PbTlI$_{3}$ (#63); BEEF-vdW; energy of formation: -0.71 eV/atom